Compound  Space group  System  Functional  Remark  Hole conductivity effective mass (directional harmonic mean) [m_0]
HfSSe  P3m1  sheet, 2 layers  r²SCAN  -  0.230
SiCO4  Cc  -  PBE  doubtful  3.139